DFT results

## ordered InP0.5As0.5 in Pmm2, orthorhombic
GFN1-xTB (tight binding) results
relative energy vs. I-42d ordering: 0.582 meV atom⁻¹

## ZnSiP2 in Ama2, orthorhombic
revPBE results
relative energy vs. I-42d ordering: 69.86 meV atom⁻¹